- hydroxylated (-111) face of monoclinic-phase HfO2 with singly coordinated OH at 2.3 nm⁻² and bridging OH at 2.3 nm⁻², band of the O-H stretch of OH bonded to Hf (one mode per cell) at the reacting site before the step O-H* + HfCl4 → O-HfCl3* + HCl, in-plane cell area of 1.3 nm²: rev-vdW-DF2 average length of the stretching bonds 0.972 Å